Relaxed structures from a DFT study of these cases:
- interstitial C in HfN (Fm-3m)
- a neutral Hf vacancy in HfN (Fm-3m)
- C trapped at a vacancy of Hf in HfN (Fm-3m)
- a neutral N vacancy in HfN (Fm-3m)
- C trapped at a vacancy of N in HfN (Fm-3m)
- C migration by the interstitial mechanism in HfN (Fm-3m); at rest C takes a site of N and pushes that atom out

They can include metastable forms, forms that only their symmetry keeps from distorting, and reference structures, such as a clean host or a free molecule. Many lattices were held, and may come from another functional. Learned potentials proposed many of the starting structures, and made any amorphous part.

A supercell (1 C, 64 Hf and 64 N atoms), relaxed in r2SCAN:
129
Lattice="0 9.0231 9.0231 9.0231 0 9.0231 9.0231 9.0231 0" pbc="T T T"
C 2.245 2.261 2.262
Hf 4.631 2.337 2.336
N 4.533 4.533 2.25
Hf 4.513 6.766 2.264
N 6.756 6.777 2.258
Hf 11.198 8.91 2.325
Hf 6.763 9.02 2.261
N 8.996 9 2.257
N 4.534 2.249 4.534
Hf 0.006 4.502 4.503
N 2.27 4.522 4.522
Hf 4.524 4.524 4.525
N 6.774 4.515 4.516
Hf 9.014 4.52 4.521
N 4.508 6.775 4.521
Hf 6.765 6.77 4.525
N 9.021 6.763 4.513
N 6.757 9.021 4.517
Hf 9.007 9.015 4.528
N 11.28 9.004 4.531
N 9.013 11.264 4.52
Hf 11.265 11.291 4.524
Hf 4.513 2.263 6.766
N 6.756 2.258 6.778
N 4.508 4.52 6.776
Hf 6.765 4.525 6.772
N 9.022 4.512 6.763
N 2.249 6.764 6.765
Hf 4.505 6.782 6.783
N 6.756 6.777 6.778
Hf 9.012 6.771 6.772
N 11.274 6.773 6.774
Hf 13.541 6.774 6.775
N 4.501 9.033 6.825
Hf 6.75 9.031 6.784
N 9.016 9.025 6.773
Hf 11.277 9.016 6.768
N 13.531 9.031 6.776
Hf 15.783 9.015 6.774
N 6.772 11.285 6.763
Hf 9.032 11.28 6.765
N 11.288 11.269 6.782
N 9.028 13.529 6.761
Hf 11.279 13.526 6.765
Hf 11.2 2.325 8.912
N 2.133 8.889 8.889
N 4.648 11.399 8.888
Hf 6.763 2.26 9.021
N 8.997 2.256 9.001
N 6.757 4.516 9.022
Hf 9.007 4.527 9.016
N 11.28 4.53 9.004
N 4.501 6.824 9.034
Hf 6.75 6.784 9.031
N 9.016 6.772 9.026
Hf 11.277 6.768 9.017
N 13.532 6.775 9.031
Hf 15.783 6.773 9.016
N 6.712 9.036 9.036
Hf 9.029 9.023 9.024
N 11.282 9.028 9.029
Hf 13.533 9.019 9.019
N 15.78 9.028 9.029
Hf 6.809 11.28 9.016
N 9.042 11.277 9.02
Hf 11.277 11.284 9.022
N 13.534 11.271 9.024
N 6.778 13.541 9.014
Hf 9.027 13.53 9.02
N 11.28 13.519 9.016
Hf 13.533 13.527 9.028
N 9.016 15.782 9.014
Hf 11.278 15.751 9.023
Hf 4.394 9.143 9.145
N 3.101 10.444 10.446
N 9.014 4.519 11.265
Hf 11.266 4.523 11.291
N 6.772 6.762 11.286
Hf 9.032 6.764 11.281
N 11.287 6.781 11.27
Hf 6.809 9.015 11.28
N 9.042 9.019 11.278
Hf 11.277 9.021 11.286
N 13.534 9.023 11.271
N 6.805 11.29 11.291
Hf 9.035 11.278 11.279
N 11.287 11.268 11.268
Hf 13.535 11.28 11.281
N 15.778 11.267 11.268
Hf 18.034 11.291 11.292
N 9.041 13.517 11.287
Hf 11.28 13.52 11.275
N 13.537 13.52 11.279
Hf 15.791 13.524 11.276
Hf 6.802 13.557 11.273
Hf 8.999 15.754 11.27
N 11.267 15.752 11.298
Hf 13.541 15.751 11.28
N 4.649 8.887 11.4
N 9.028 6.76 13.53
Hf 11.279 6.764 13.526
N 6.777 9.013 13.542
Hf 9.027 9.019 13.531
N 11.279 9.015 13.52
Hf 13.533 9.027 13.528
N 9.041 11.286 13.518
Hf 11.281 11.274 13.521
N 13.537 11.278 13.521
Hf 15.791 11.275 13.525
N 11.273 13.518 13.518
Hf 13.542 13.528 13.529
N 15.801 13.53 13.53
N 13.543 15.778 13.541
Hf 15.797 15.782 13.538
Hf 13.548 18.028 13.547
Hf 6.801 11.273 13.557
Hf 11.287 15.761 13.557
N 9.016 9.014 15.783
Hf 11.278 9.022 15.751
Hf 8.999 11.27 15.755
N 11.266 11.297 15.754
Hf 13.541 11.279 15.752
N 13.543 13.541 15.779
Hf 15.797 13.537 15.783
Hf 11.288 13.556 15.762
N 15.791 15.788 15.789
Hf 18.042 15.781 15.782
Hf 13.548 13.547 18.029
Hf 18.033 18.033 18.034

A supercell (1 C, 64 Hf and 64 N atoms), relaxed in r2SCAN:
129
Lattice="0 9.0231 9.0231 9.0231 0 9.0231 9.0231 9.0231 0" pbc="T T T"
Hf 4.508 2.273 2.273
N 4.528 4.514 2.255
N 6.764 6.768 2.259
N 9.015 9.008 2.26
Hf 11.26 9.026 2.273
Hf 9.021 11.279 2.257
C 2.119 2.395 2.396
N 4.529 2.253 4.516
N 2.249 4.537 4.538
Hf 4.512 4.522 4.523
N 6.769 4.514 4.515
Hf 9.018 4.52 4.521
N 4.515 6.765 4.509
Hf 6.773 6.765 4.517
N 9.023 6.768 4.51
Hf 4.515 9.016 4.506
N 6.764 9.018 4.506
Hf 9.013 9.024 4.525
N 11.278 9.009 4.517
N 9.002 11.283 4.532
Hf 11.278 11.278 4.514
Hf 13.54 9.013 4.551
N 6.764 2.258 6.769
N 4.515 4.508 6.766
Hf 6.773 4.516 6.766
N 9.023 4.509 6.769
N 2.245 6.754 6.755
Hf 4.508 6.757 6.758
N 6.765 6.767 6.769
Hf 9.021 6.764 6.765
N 11.278 6.772 6.773
Hf 13.534 6.777 6.778
N 4.514 9.022 6.782
Hf 6.777 9.029 6.76
N 9.029 9.023 6.772
Hf 11.276 9.02 6.783
N 13.531 9.03 6.78
Hf 15.78 9.023 6.779
N 6.781 11.288 6.755
Hf 9.033 11.28 6.78
N 11.28 11.278 6.777
Hf 13.537 11.287 6.787
N 9.03 13.528 6.769
Hf 11.282 13.524 6.781
N 2.062 8.831 8.832
N 4.7 11.473 8.836
N 9.015 2.258 9.009
Hf 11.26 2.273 9.027
Hf 4.515 4.505 9.017
N 6.764 4.505 9.02
Hf 9.012 4.524 9.026
N 11.278 4.516 9.01
Hf 13.54 4.55 9.014
N 4.514 6.781 9.023
Hf 6.777 6.758 9.03
N 9.029 6.771 9.024
Hf 11.276 6.782 9.021
N 13.531 6.779 9.031
Hf 15.78 6.778 9.025
Hf 4.524 9.008 9.01
N 6.754 9.021 9.022
Hf 9.025 9.018 9.019
N 11.281 9.033 9.034
Hf 13.543 9.015 9.016
N 15.781 9.029 9.03
Hf 18.011 9.017 9.018
Hf 6.804 11.28 9.024
N 9.04 11.277 9.028
Hf 11.277 11.287 9.028
N 13.526 11.273 9.033
Hf 15.77 11.282 9.021
N 6.782 13.549 9.015
Hf 9.029 13.53 9.021
N 11.28 13.521 9.024
N 9.009 15.779 9.016
Hf 11.276 15.752 9.028
N 3.387 10.149 10.149
N 9.001 4.532 11.284
Hf 11.278 4.513 11.279
N 6.781 6.754 11.289
Hf 9.033 6.779 11.281
N 11.28 6.776 11.279
Hf 13.537 6.786 11.288
Hf 6.804 9.022 11.281
N 9.04 9.027 11.278
Hf 11.277 9.028 11.288
N 13.526 9.032 11.274
Hf 15.77 9.02 11.283
N 6.761 11.284 11.286
Hf 9.036 11.283 11.284
N 11.282 11.274 11.275
Hf 13.527 11.279 11.28
N 15.782 11.276 11.278
Hf 6.784 13.542 11.28
N 9.027 13.527 11.285
Hf 11.271 13.52 11.28
N 13.53 13.52 11.28
Hf 15.78 13.526 11.276
Hf 9.015 15.773 11.278
N 11.274 15.793 11.29
Hf 13.534 15.753 11.28
N 4.7 8.835 11.473
N 9.03 6.768 13.529
Hf 11.282 6.78 13.525
Hf 9.029 9.02 13.53
N 11.28 9.023 13.522
Hf 6.784 11.278 13.543
N 9.027 11.284 13.528
Hf 11.271 11.279 13.521
N 13.53 11.279 13.521
Hf 15.78 11.275 13.527
N 11.276 13.524 13.525
Hf 13.536 13.531 13.532
N 15.788 13.527 13.529
Hf 18.038 13.54 13.541
Hf 11.282 15.776 13.546
N 13.541 15.776 13.548
Hf 15.796 15.78 13.541
N 6.782 9.014 13.55
N 9.009 9.015 15.78
Hf 11.276 9.027 15.753
Hf 9.015 11.277 15.774
N 11.274 11.289 15.794
Hf 13.534 11.279 15.754
Hf 11.282 13.545 15.777
N 13.541 13.547 15.778
Hf 15.796 13.54 15.781
N 15.786 15.794 15.795
Hf 18.039 15.78 15.781

A supercell (1 C, 63 Hf and 64 N atoms), relaxed in r2SCAN:
128
Lattice="0 9.0231 9.0231 9.0231 0 9.0231 9.0231 9.0231 0" pbc="T T T"
Hf 2.141 2.141 0.001
Hf 0.001 2.142 2.142
Hf 6.816 9.007 2.206
N 2.251 2.255 2.252
N 4.504 4.509 2.251
N 6.77 6.764 2.253
N 9.022 8.956 2.432
N 4.511 2.248 4.512
N 2.25 4.509 4.505
Hf 4.509 4.509 4.51
N 6.772 4.509 4.519
Hf 9.02 4.511 4.513
N 4.51 6.769 4.511
Hf 6.766 6.769 4.51
N 9.022 6.763 4.501
Hf 11.277 6.769 4.513
Hf 4.511 9.014 4.512
N 6.769 9.021 4.492
N 11.277 9.021 4.487
Hf 6.779 11.272 4.506
N 9.02 11.271 4.468
Hf 11.264 11.275 4.509
Hf 9.023 13.527 4.515
Hf 9.025 9.019 4.586
N 9.021 4.522 6.747
N 6.772 2.255 6.772
N 4.518 4.509 6.773
Hf 6.777 4.522 6.778
Hf 11.268 4.526 6.777
N 2.252 6.764 6.77
Hf 4.51 6.769 6.767
N 6.766 6.776 6.767
Hf 9.026 6.8 6.754
N 11.278 6.772 6.767
Hf 13.532 6.775 6.77
Hf 2.205 9.007 6.817
N 4.491 9.021 6.77
Hf 6.758 9.03 6.759
Hf 11.287 9.025 6.761
N 13.559 9.025 6.768
N 9.018 9.053 6.803
Hf 4.505 11.272 6.78
N 6.767 11.276 6.768
Hf 9.026 11.294 6.767
N 11.277 11.277 6.765
Hf 13.535 11.269 6.782
Hf 6.765 13.531 6.766
Hf 11.279 13.528 6.765
N 9.023 13.551 6.77
Hf 9.023 15.826 6.816
Hf 9.023 2.144 6.883
C 9.024 1.346 9.022
Hf 6.882 2.144 9.024
N 9.026 2.749 9.027
Hf 4.513 4.511 9.021
N 6.746 4.522 9.021
N 11.302 4.528 9.023
Hf 9.017 4.712 9.018
N 4.5 6.763 9.023
Hf 6.753 6.8 9.027
Hf 11.286 6.808 9.024
N 13.543 6.758 9.022
N 9.023 6.866 9.024
N 2.432 8.955 9.022
Hf 4.585 9.019 9.025
Hf 9.019 9.047 9.02
Hf 13.46 9.019 9.019
N 15.613 8.953 9.022
N 6.802 9.053 9.019
N 11.243 9.054 9.025
N 4.468 11.271 9.021
Hf 6.766 11.294 9.027
N 9.026 11.271 9.027
Hf 11.281 11.291 9.016
N 13.575 11.272 9.026
Hf 4.515 13.527 9.024
Hf 9.018 13.484 9.019
N 11.271 13.544 9.027
N 6.769 13.551 9.024
N 9.022 15.724 9.023
Hf 6.815 15.826 9.024
Hf 11.235 15.825 9.022
N 9.024 9.054 11.244
Hf 9.022 15.825 11.235
Hf 11.226 18.031 11.227
Hf 6.776 4.526 11.268
N 9.022 4.528 11.302
Hf 11.267 4.526 11.268
Hf 4.513 6.769 11.278
N 6.766 6.772 11.279
Hf 9.023 6.808 11.286
N 11.276 6.766 11.276
Hf 13.529 6.769 11.276
N 4.486 9.021 11.278
Hf 6.761 9.025 11.288
Hf 11.285 9.016 11.286
N 13.556 9.025 11.277
Hf 4.508 11.275 11.264
N 6.764 11.277 11.278
Hf 9.015 11.291 11.281
N 11.275 11.279 11.276
Hf 13.54 11.269 11.265
N 15.798 11.279 11.273
Hf 6.764 13.528 11.28
N 9.026 13.544 11.272
Hf 11.282 13.534 11.283
N 13.537 13.529 11.272
N 11.276 15.788 11.277
Hf 6.769 6.775 13.533
N 9.022 6.758 13.543
Hf 11.275 6.769 13.53
Hf 9.018 9.019 13.461
Hf 6.781 11.269 13.535
Hf 11.265 11.269 13.541
N 13.533 11.271 13.533
N 11.271 13.529 13.538
Hf 13.535 13.538 13.535
N 15.795 13.532 13.528
N 13.533 15.79 13.534
Hf 13.535 18.04 13.536
N 6.767 9.025 13.56
N 11.277 9.025 13.557
N 9.025 11.271 13.576
N 9.021 8.953 15.614
N 11.272 11.279 15.799
N 13.527 13.532 15.796
N 15.792 15.787 15.793
Hf 15.837 18.028 15.838

A supercell (1 C, 63 Hf and 64 N atoms), relaxed in r2SCAN:
128
Lattice="0 9.0231 9.0231 9.0231 0 9.0231 9.0231 9.0231 0" pbc="T T T"
N 4.509 4.507 2.249
Hf 9.004 6.81 2.213
Hf 6.81 9.023 2.211
Hf 11.181 9.024 2.166
N 2.244 2.253 2.252
Hf 4.511 6.765 2.256
N 6.766 6.771 2.252
N 8.975 9.024 2.415
N 4.509 2.249 4.506
N 2.25 4.513 4.512
Hf 4.511 4.51 4.51
N 6.769 4.512 4.511
Hf 9.015 4.512 4.512
N 4.51 6.774 4.517
Hf 6.771 6.768 4.51
N 9.021 6.771 4.495
Hf 11.272 6.778 4.508
N 6.763 9.022 4.499
N 11.278 9.021 4.47
Hf 13.528 9.025 4.521
Hf 6.772 11.277 4.514
N 9.022 11.277 4.49
Hf 11.275 11.268 4.51
Hf 9.019 9.026 4.584
N 4.535 9.022 6.737
Hf 9.004 2.213 6.809
Hf 4.511 2.257 6.765
N 6.766 2.252 6.771
N 4.51 4.517 6.774
Hf 6.771 4.511 6.768
N 9.021 4.495 6.77
Hf 11.272 4.508 6.777
N 2.244 6.772 6.771
Hf 4.519 6.773 6.772
N 6.772 6.77 6.769
Hf 9.026 6.76 6.76
N 11.279 6.77 6.769
Hf 6.799 9.027 6.752
N 9.046 9.019 6.805
Hf 11.289 9.027 6.765
N 13.551 9.024 6.772
Hf 15.833 9.024 6.817
Hf 4.522 11.273 6.772
N 6.766 11.279 6.768
Hf 9.022 11.287 6.762
N 11.28 11.279 6.767
Hf 6.776 13.533 6.771
Hf 11.269 13.535 6.779
N 9.025 13.557 6.768
Hf 6.81 2.212 9.022
Hf 11.181 2.167 9.024
N 8.975 2.416 9.023
Hf 4.513 4.508 9.022
N 6.763 4.499 9.021
N 11.278 4.47 9.02
Hf 13.528 4.521 9.024
Hf 9.02 4.584 9.025
N 4.535 6.737 9.021
Hf 6.799 6.753 9.027
N 9.046 6.805 9.019
Hf 11.289 6.765 9.027
N 13.551 6.772 9.024
Hf 15.833 6.818 9.023
N 1.293 9.027 9.024
C 2.65 9.025 9.025
Hf 4.629 9.019 9.018
N 6.829 9.024 9.023
Hf 9.052 9.022 9.021
N 11.273 9.026 9.025
Hf 13.484 9.021 9.021
N 15.722 9.023 9.023
N 9.045 11.243 9.025
N 4.542 11.314 9.023
Hf 6.805 11.286 9.023
Hf 11.285 11.283 9.017
N 13.543 11.271 9.027
N 6.759 13.545 9.023
Hf 9.021 13.463 9.018
N 11.28 13.575 9.026
N 8.973 15.63 9.022
Hf 11.185 15.881 9.024
N 9.045 9.025 11.242
Hf 18.027 11.235 11.235
Hf 6.772 4.515 11.277
N 9.022 4.49 11.277
Hf 11.275 4.511 11.268
Hf 4.521 6.773 11.273
N 6.766 6.769 11.278
Hf 9.022 6.763 11.286
N 11.28 6.767 11.279
N 4.542 9.023 11.313
Hf 6.805 9.024 11.286
Hf 11.285 9.017 11.283
N 13.543 9.027 11.27
Hf 4.52 11.273 11.273
N 6.761 11.276 11.275
Hf 9.014 11.285 11.285
N 11.285 11.276 11.276
Hf 13.54 11.282 11.282
N 15.789 11.277 11.277
Hf 6.77 13.531 11.275
Hf 11.267 13.54 11.268
N 13.528 13.537 11.271
N 9.024 13.555 11.276
N 11.269 15.797 11.274
Hf 6.776 6.772 13.533
Hf 11.269 6.779 13.534
N 6.759 9.023 13.544
Hf 9.021 9.019 13.463
Hf 13.536 9.022 13.53
Hf 6.77 11.276 13.53
Hf 11.267 11.268 13.539
N 13.528 11.271 13.536
N 11.272 13.534 13.533
Hf 13.54 13.535 13.535
N 15.789 13.534 13.534
Hf 18.04 13.537 13.536
N 13.531 15.796 13.53
N 9.025 6.768 13.557
N 11.28 9.026 13.575
N 9.025 11.276 13.554
N 8.973 9.023 15.629
N 11.269 11.275 15.797
N 13.531 13.53 15.796
Hf 13.538 15.79 15.789
N 15.789 15.794 15.793
Hf 18.025 15.832 15.831
Hf 11.186 9.025 15.881

A supercell (1 C, 64 Hf and 63 N atoms), relaxed in r2SCAN:
128
Lattice="0 9.0231 9.0231 9.0231 0 9.0231 9.0231 9.0231 0" pbc="T T T"
Hf 0.001 0.001 0.001
Hf 2.255 2.256 0.019
Hf 4.511 4.511 -0.001
Hf 6.767 6.767 0.002
Hf 2.255 0.019 2.256
Hf 0.019 2.255 2.256
C 2.256 2.255 2.256
Hf 4.492 2.255 2.256
Hf 2.255 4.492 2.256
N 4.521 4.521 2.255
N 6.767 6.767 2.256
N 9.012 9.013 2.257
Hf 2.255 2.255 4.492
N 4.521 2.254 4.521
N 2.254 4.521 4.521
Hf 4.51 4.51 4.511
N 6.764 4.511 4.511
Hf 9.021 4.512 4.513
N 4.511 6.763 4.511
Hf 6.766 6.766 4.51
N 9.023 6.769 4.51
Hf 4.512 9.021 4.513
N 6.769 9.023 4.51
Hf 9.023 9.023 4.513
N 11.278 9.014 4.52
Hf 13.534 9.021 4.512
N 9.014 11.278 4.52
Hf 9.021 13.534 4.512
Hf 6.767 0.001 6.768
N 6.767 2.255 6.767
N 4.511 4.511 6.764
Hf 6.766 4.509 6.767
N 9.023 4.509 6.769
Hf 0.001 6.767 6.767
N 2.255 6.766 6.768
Hf 4.509 6.767 6.767
N 6.766 6.766 6.767
Hf 9.024 6.767 6.768
N 11.278 6.767 6.767
Hf 13.532 6.766 6.767
N 4.509 9.023 6.769
Hf 6.767 9.024 6.768
N 9.023 9.023 6.766
Hf 11.279 9.023 6.773
N 13.534 9.024 6.765
N 6.766 11.278 6.767
Hf 9.023 11.279 6.773
N 11.277 11.277 6.774
Hf 13.532 11.279 6.775
Hf 6.767 13.532 6.767
N 9.024 13.534 6.765
Hf 11.279 13.532 6.775
N 9.012 2.256 9.013
Hf 4.512 4.512 9.022
N 6.769 4.509 9.024
Hf 9.022 4.512 9.023
N 11.278 4.519 9.015
N 4.509 6.769 9.023
Hf 6.767 6.767 9.025
N 9.023 6.765 9.024
Hf 11.279 6.773 9.024
N 13.534 6.765 9.025
N 2.257 9.012 9.013
Hf 4.512 9.023 9.023
N 6.765 9.023 9.024
Hf 9.02 9.02 9.021
N 11.276 9.026 9.027
Hf 13.535 9.021 9.022
N 15.793 9.023 9.023
N 4.519 11.278 9.015
Hf 6.773 11.279 9.024
N 9.026 11.276 9.027
Hf 11.28 11.28 9.031
N 13.532 11.278 9.025
Hf 15.782 11.277 9.025
N 6.764 13.534 9.025
Hf 9.021 13.535 9.022
N 11.278 13.532 9.025
N 9.023 15.793 9.023
Hf 11.277 15.782 9.025
N 9.014 4.519 11.279
N 6.766 6.767 11.279
Hf 9.023 6.773 11.28
N 11.277 6.773 11.278
Hf 13.532 6.774 11.28
N 4.519 9.014 11.279
Hf 6.773 9.023 11.28
N 9.026 9.026 11.277
Hf 11.28 9.03 11.281
N 13.532 9.025 11.279
Hf 15.782 9.024 11.278
N 6.773 11.277 11.278
Hf 9.03 11.28 11.281
N 11.278 11.278 11.279
Hf 13.526 11.276 11.277
N 15.784 11.279 11.28
Hf 6.774 13.532 11.28
N 9.025 13.532 11.279
Hf 11.276 13.527 11.277
N 13.53 13.53 11.28
Hf 15.783 13.534 11.278
Hf 9.024 15.782 11.278
N 11.279 15.784 11.28
Hf 13.533 15.784 11.278
Hf 6.767 6.766 13.533
N 9.024 6.764 13.534
Hf 11.279 6.774 13.533
N 6.764 9.024 13.534
Hf 9.021 9.021 13.536
N 11.278 9.025 13.532
Hf 6.774 11.279 13.533
N 9.025 11.278 13.532
Hf 11.276 11.276 13.527
N 13.53 11.28 13.531
Hf 15.784 11.278 13.534
N 11.28 13.53 13.531
Hf 13.537 13.536 13.537
N 15.791 13.533 13.534
Hf 11.277 15.784 13.534
N 13.533 15.791 13.534
N 9.023 9.023 15.794
Hf 11.277 9.024 15.783
Hf 9.024 11.277 15.783
N 11.279 11.279 15.784
Hf 13.533 11.277 15.784
Hf 11.277 13.534 15.784
N 13.533 13.533 15.792
N 15.79 15.79 15.791
